According to DFT (r2SCAN), Ti substituting for W at the coincidence interface of tetragonal WSi2(110) with N-terminated TiN(111) (substituting on the most compressed W site, one solute atom per 0.71 nm², matched at 4:9 surface cells, rotated by 0.2°, TiN strained by 1.2% and 0.4%) (remark: not checked against measurements; an idealized interface, with no sites tried inside the TiN) has a segregation energy from a substitutional site in bulk WSi2 (negative if bound) of -2.30 eV.
At the DFT (r2SCAN) level, Al-for-W substitution at the (114)[1-10] symmetric tilt grain boundary in WSi2 with the C11b structure (replacing W at the most open boundary site, coverage of one solute atom per 0.82 nm²) (remark: not checked against measurements) shows a segregation energy from a substitutional site in bulk WSi2 (negative if bound) of -1.27 eV.